| formula | symmetry | case | functional | remark | result |
|---|---|---|---|---|---|
| aqueous conversion of [TiO(H3PO4)(H2O)4]²⁺ (distorted octahedral, singlet, ligand bound by 1 phosphoryl O, protonated at phosphoryl O ×3) to [TiO(H3PO4)(H2O)5]²⁺ (pentagonal bipyramidal, singlet, ligand bound by 1 phosphoryl O, protonated at phosphoryl O ×3) | - | balanced by liquid water; ligand, in any protonation state: phosphate | r2SCAN-D4/SMD//B3LYP-D4 with no outer waters | not checked against measurements | standard-state Gibbs free energy change (25 °C) 18.3 kJ mol⁻¹ |
| Ge–F bond cleavage in [GeF₄-F]⁻ by OH⁻ in aqueous solution | - | 3 additional explicit water molecules, 1 M etchant, associative mechanism | ωB97M-V/C-PCM//B3LYP-D4 | this method missed its lab check; continuum solvation is poor at so high a charge | reactant-complex free energy at 25 °C, referenced to the free reactants 44.5 kJ mol⁻¹; free energy of TS1 (Ge–O formation with H transfer) relative to the isolated reactants at 25 °C 47.7 kJ mol⁻¹; ΔG of the adduct intermediate with respect to the separate reactants at 25 °C -75.3 kJ mol⁻¹; Gibbs free energy change ΔG on going from the separated reactants to the second TS (Ge–F scission) at 25 °C -9.9 kJ mol⁻¹; product-complex free energy at 25 °C, referenced to the free reactants -54.2 kJ mol⁻¹ |
| amorphous SiOC (9 at.% C, no H, modeled as Si₄₂C₁₀O₆₄) | - | one Ne atom, guest in the most stable position of one cell, its centre 3.09 Å from the nearest atom of the empty glass, nearest guest–host pair Ne–O at 3.10 Å | r2SCAN+rVV10 | not checked against measurements; the glass is a bond-switching model | solution energy (relative to the free gas, negative if bound) -0.16 eV; zero-point correction to the dissolution energy 0.01 eV |
| monoclinic gallium(III) oxide | - | Sb-on-Ga substitution (Sb(Ga)), 1 × 10²⁰ charge-neutral defects per cm³ on octahedral gallium sites | HSE06 (partly with r2SCAN force constants) + T-matrix and Boltzmann transport | the same calculation in r2SCAN missed its lab check; the longest shear waves are probably too slow | average defect scattering rate of 1 THz phonons from mass contrast alone 0.048 ns⁻¹ |
| the fifth transition state in the aqueous cleavage of the Si-N bond of Si(NH2)2F-N(SiH3)2 (a cluster model of silicon nitride) by H3PO4 | - | 3 further explicit waters, etchant at 1 mol/L, associative path; at this point: 2 H transfers | B3LYP-D4/C-PCM | - | Si–N_LG distance (LG: leaving group) 1.892 Å; imaginary-mode frequency ν_i (magnitude) 530 cm-1 |
| gaseous Ir(OH)2 | - | name: dihydroxoiridium | binary-encounter-Bethe (BEB) theory on Hartree-Fock orbitals with an ωB97M-V threshold | not checked against measurements; Hartree-Fock's electronic state may differ from DFT's; a ground state's spin is unsure; spin-contaminated | total electron-impact ionization cross section at 70 eV 8.77 Å²; total electron-impact ionization cross section at 100 eV 8.84 Å²; total electron-impact ionization cross section at 200 eV 7.46 Å²; total electron-impact ionization cross section at 500 eV 4.62 Å²; total electron-impact ionization cross section at 1000 eV 2.86 Å² |
| H-covered GaN(0001)-(2×2) surface with N adatoms | - | reaction H(g) + H* → H2(g) (abstraction by a radical) at a surface N adatom, cell cross-section 1.05 nm² parallel to the surface | rev-vdW-DF2//r2SCAN+rVV10 | r2SCAN+rVV10 missed its lab check on barriers | transition-state energy relative to the adsorbed state 0.18 eV; transition-state energy relative to the separated reactants 0.12 eV; reverse barrier height with respect to the products in their adsorbed state 0.11 eV; effective energy barrier including the desorption step (largest climb from any state to any later state) 0.18 eV |
| pristine Cu(111) | - | reaction HfI4 → HfI3* + I*, cell footprint 0.88 nm² | r2SCAN+rVV10 | - | Bader charge of the reacting Cu atom at the transition state 0.01 e; Bader charge of the reacting Hf atom at the transition state 1.81 e; Bader charge of the reacting I atom at the transition state -0.35 e |
| diamond cubic Si | Fd-3m | Zn on Si's site, charge -1, spin 1/2, about Cs symmetry, nucleus: Si with 4 Si at 2.35 to 2.36 Å, 3.8 Å from the atom with the most spin | DD-PBE0 on HSE06 geometries | - | net spin within the atom's Voronoi cell 0.029 electrons |
| lanthanum and niobium co-doped Hf₀.₅Zr₀.₅O₂, antipolar orthorhombic phase (Pbca), at 12.5% and 12.5% of cation sites, respectively | - | fully relaxed, single Hf₁₂Zr₁₂La₄Nb₄O₆₄ SQS | r2SCAN+rVV10 | - | V per cation 34.41 Å^3 |
| clean Pnma-NiSi(010) (shortest cell edge along b) | - | etch step SF6(g) → 2 F (each on 1 Si) + SF4 (on 1 Ni), where the SF4 is held only through its F, with no bond from its S to the surface (SF6 breaking its S-F bond), simulation cell with a 1.13 nm² cross-section parallel to the surface | RPBE//r2SCAN+rVV10 | not checked against measurements; the surface is metastable, as it has a lower form | reactant adsorption energy before reaction (negative means binding) 0.15 eV; reaction energy relative to the separated reactants -4.51 eV |
| non-crystalline SiO₂ carrying 4.1 OH per nm² of surface | - | Cl atom (in Cl3Ta; bonded to Ta; accepting an H bond from O; Cl-Ta 2.37 Å) of the adsorbed product of the step O-H* + O-TaCl4* → (O)2TaCl3* + HCl (earlier: TaCl5 binds at O-H and loses Cl as HCl), at a coverage of 0.69/nm² | PBEsol ΔSCF on r2SCAN+rVV10 geometries | not checked against measurements; one small patch, and a learned potential made the glass; the surface is metastable, as it has a lower form; the product may have lower forms | core-level shift (CLS) of Cl 2p3/2 with respect to the mean over the distinct Cl atoms bound to Ta in the free TaCl₅ molecule -1.12 eV |
| pair of neutral Hg and Pb atoms in vacuum | - | different orbitals for different spins, lowest state found | scalar-relativistic r2SCAN | - | twice the total spin projection (2S_z) at 1.1 Å 0.00; twice the total spin projection (2S_z) at 1.2 Å 0.00; twice the total spin projection (2S_z) at 1.3 Å 2; twice the total spin projection (2S_z) at 1.4 Å 2; twice the total spin projection (2S_z) at 1.5 Å 2; twice the total spin projection (2S_z) at 1.6 Å 2 |
| the reaction N2O* → NO* + N* on Ru(0001) | - | - | harmonic transition-state theory on optB88-vdW//rev-vdW-DF2 | the same calculation in rev-vdW-DF2 missed its lab check on barriers | log10(k_f/s⁻¹) at 200 °C 12.2; log10(k_f/s⁻¹) at 300 °C 12.4; log10(k_f/s⁻¹) at 400 °C 12.4; log₁₀(k_−1/s⁻¹), reverse step, per site with θ = 1 for each reacting adsorbate, T = 300 °C -6.6; log₁₀ of the surface reaction probability per collision from the gas phase at 300 °C 0.0 |
| a-InGaZnO₄ at a low density of 4.75 g/cm³ | - | In atom (bonded to 6 O at 2.08 to 2.39 Å), sample 2, generated by quenching, no defect introduced | LAK on r2SCAN geometries | such values missed their lab check, which had only other elements; a learned potential made the glass; the sign means little, as η is near 1 | ¹¹⁵In C_Q 294 MHz |
| N-decorated O vacancy near the interface of amorphous Al₂O₃ on amorphous InGaZnO₄ | - | 5.1 Å from interface 2 on the amorphous Al₂O₃ side | HISS | one site in one model; includes a wider rearrangement of the stack; a lower structure may be missing; an unsure charge correction; not checked against measurements | ΔE_pass relative to N₂ molecules, E_F at mid-gap of a-InGaZnO₄ (negative = exothermic) 2.25 eV; energy of reaction for passivation from NH₃ with 3/2 H₂ given off, Fermi energy at midgap of amorphous InGaZnO₄ (negative = exothermic) 3.48 eV |